Computed values

At the PBEsol (partly with r2SCAN force constants) + T-matrix and Boltzmann transport level, the Cd_C defect in beta-silicon carbide (net charge +4 per defect, number density 1 x 10^20/cm^3, scattering by free charge carriers excluded) (remark: the same calculation in r2SCAN missed its lab check on dopants that give free carriers; the defect's scattering is probably a little low; from a small supercell, whose images affect the defect strongly) shows a lattice thermal conductivity at room temperature with defect scattering from force-constant changes only of 207 W/m·K.